Task: estimate the PBE result for the (11-20) surface of hcp Ru (P63/mmc, No. 194) (6.8 Å thin film).
Answer: work function 4.49 eV
In the lab, Ru (hcp, P63/mmc) shows a work function of 4.52 eV (photoelectric).